Computed values

According to MS2, K2Y2S3O (space group Pm) has an energy of formation of -2.22 eV per atom.